* a bilayer of MoSiGeN4 (N-Si-N-Mo-N-Ge-N from the bottom) on WSi2N4 with its upper layer shifted 5/6 of the cell's long diagonal from AbBcBbA AbBcBbA stacking, sites lettered from the bottom, anions in capitals, strained to a common lattice, AbBcBbA BcCaCcB is at 1/3: r2SCAN+rVV10 (remark: not checked against measurements) energy relative to AbBcBbA BcCaCcB stacking 40.19 meV per unit cell, interlayer spacing between the facing atomic planes 3.261 Å, electrostatic potential step (vacuum above minus below) -608.7 mV
* bilayer of MoSiGeN4 (N-Ge-N-Mo-N-Si-N from the bottom) on MoSiGeN4 (N-Si-N-Mo-N-Ge-N from the bottom) in AbBcBbA AbBcBbA stacking, registry given bottom first, anions in caps: rev-vdW-DF2 (remark: not checked against measurements) energy relative to AbBcBbA BcCaCcB stacking 57.43 meV per unit cell, interlayer spacing between the facing atomic planes 3.408 Å
* MoSi2N4 homobilayer, layers parallel, in the stacking midway between AbBcBbA BcCaCcB and AbBcBbA CaAbAaC, biaxial strain of +2%, stacking sequence read from the bottom up, capital letters denote anions: HSE06-D3(BJ) on r2SCAN+rVV10 geometries (remark: not checked against measurements; sensitive to the layer spacing, which this method didn't relax) energy relative to AbBcBbA BcCaCcB stacking 19.88 meV per unit cell
* bilayer of MoSiGeN4 (N-Ge-N-Mo-N-Si-N from the bottom) on MoSi2N4 in AbBcBbA AbBcBbA stacking, site letters run upward, cations lowercase and anions uppercase, layers constrained to equal in-plane lattice constants: HSE06-D3(BJ) on r2SCAN+rVV10 geometries (remark: not checked against measurements; sensitive to the layer spacing, which this method didn't relax) energy relative to AbBcBbA BcCaCcB stacking 94.41 meV per unit cell